Computed values

Calculations on the (010) surface of SrLaCuSe3 (space group P21/m) (4.1 Å film) with HSE06 yield an average distance from each atom to its closest neighbor of 2.649 angstrom, a vertical distance between the film's topmost and bottommost nuclei of 3.464 angstrom and a shortest interatomic distance of 2.408 angstrom.
Calculations on the (100) face of CaRh₂Si₂ (space group No. 139) (thickness t = 6.1 Å) with HSE06 (remark: doubtful) yield a DOS near EF (about ±0.2 eV) of 0.421 states/eV per atom.